First-principles data

HSE06 run on (110)-oriented MgZrPdCu surface (F-43m, no. 216), 9.1 Å thick layer finished: DOS near EF (about ±0.2 eV) = 0.603 states/eV per atom
SG4 run on AuAg5Zn6 (C2/m), (100) surface, 6.8 Å film (remark: doubtful: the k-mesh, or the interpolation on it, may be too coarse) finished: DOS near EF (about ±0.2 eV) = 0.396 states/eV per atom
PBEsol run on Ba6Ni5O15 (R32, no. 155), calcium replacing barium (Ca_Ba) (8-fold site), 1 out of 6 finished: net spin magnetization integrated over the cell = 2.002 Bohr magnetons, largest local spin magnetic moment μ_spin = 1.498 Bohr magnetons
HSE06 run on (11-20)-oriented CaCuAs surface (P-6m2, no. 187), 4.1 Å thick layer finished: ionisation energy = 3.63 eV
PBEsol run on Mg12Sc (I4/mmm) finished: K0 = 39 GPa
HSE06 run on Ti2Cu3Al (P63/mmc), (10-10) surface, 4.3 Å film finished: DOS near EF (about ±0.2 eV) = 0.313 states/eV per atom, spin polarisation in the vicinity of the Fermi level = 14.34 %, largest local spin magnetic moment μ_spin = 1.342 Bohr magnetons
PBEsol run on MgHN (Ama2, no. 40) finished: formation energy = -0.68 eV per atom
MACE-MPA-0 (machine-learned potential) run on (110)-oriented MoCu5 surface (P4/mmm, no. 123), 7.2 Å thick layer finished: surface energy = 1.58 J/m^2
vdW-DF-C09 run on Mg2Cd4Te3Se3 (P1, no. 1) (remark: doubtful: it includes the strain energy of another functional's geometry) finished: ΔH_mix relative to MgCd2Te3 (Cc) and MgCd2Se3 (Cc) = 7.598 meV atom⁻¹
HSE06 run on In2Al (Fddd, no. 70), neutral aluminum-on-indium antisite (Al_In) (13-fold site), 36-atom supercell, In-rich conditions (remark: doubtful: it includes the strain energy of another functional's geometry) finished: formation energy = 0.04 eV
r2SCAN+rVV10 run on PtPd2Ni5 (Pmm2, no. 25), neutral nickel monovacancy (V_Ni) (site 5 of 5), 32 atoms per supercell, pure elements as reference (remark: doubtful: it includes the strain energy of another functional's geometry) finished: formation energy = 1.32 eV
PBEsol+D3 run on rhombohedral BaBiO3 (R-3), P substituting for O, 1 in 18 (remark: doubtful: it includes the strain energy of another functional's geometry) finished: ΔE_sub = 4.69 eV
vdW-DF-C09 run on (100)-oriented KMnTe2 surface (I-4m2, no. 119), 10.7 Å thick layer finished: electron work function = 3.53 eV
BEEF-vdW run on epsilon-trinickel nitride, aluminum replacing nickel (Al_Ni), 1 out of 18 finished: DOS near EF (about ±0.4 eV) = 0.596 states/eV per atom
HSE06 run on CsAgS3 (C2/c), (110) surface, 10.3 Å film (remark: doubtful: a label or description may not fit the structure that was computed) finished: theoretical electronic band gap = 2.58 eV
HSE06 run on (11-20)-oriented Au2SnSb surface (R3m, no. 160), 6.2 Å thick layer (remark: doubtful: it includes the strain energy of another functional's geometry) finished: surface energy = 0.45 J/m^2